compound; space group; functional; remark; calculated energy band gap [eV]
CdZn4O2Te3; R3m; HSE06; -; 0.00
VCo3Al2; P4/mmm; HSE06; doubtful: the cell isn't fully relaxed; 0.00